Task: estimate the GGA-PBE result for CsCl-type rubidium fluoride.
Answer: density 4.20 g/cm³, energy relative to competing phases 99 meV atom⁻¹ and cohesive energy per atom 3.52 eV/atom
In the lab, RbF (Fm-3m) shows a cohesive energy of 169.8 kcal/mol, or 3.682 eV per atom. In the lab, RbF (NaCl structure, Fm-3m) shows a density of 3.8665 g/cm³.

Q: What does HSE give for LiYZrO4 [Pbcm]?
A: The calculated lowest direct bandgap is 5.12 eV.

Task: estimate the r²SCAN result for Gd3Au3Bi4 [I-43d].
Answer: maximum on-site magnetic moment 7.09 μ_B, spontaneous magnetization 0.00 T and FM stabilisation energy against the most favourable competing order -10 meV per magnetic atom

Task: estimate the r²SCAN result for Li2Cu3Al [R-3m].
Answer: formation energy per atom -0.1 eV/atom